First-principles data

The etch step *Zn + *OH + HF(g) + H2O(g) → *Zn-F + H2O(g) + H2O(g) (HF turning OH into H2O, with H2O as the proton's relay) on hydroxylated wurtzite ZnO(10-10), with 3.0 terminal OH, 3.0 bridging OH and 3.0 H2O per nm² (1.34 nm² cell) was studied in r2SCAN+rVV10, where its Zn-F distance at the transition state (a bond that the reaction forms) equals 2.62 Å, its O-H distance at the transition state (a bond that the reaction forms, shorter of two) equals 1.21 Å, its O-H distance at the transition state (a bond that the reaction forms, longer of two) equals 1.34 Å, its F-H distance at the transition state (a bond that the reaction breaks) equals 1.04 Å, its O-H distance at the transition state (a bond that the reaction breaks) equals 1.19 Å and its O-Zn distance at the transition state (a bond that the reaction breaks) equals 2.01 Å.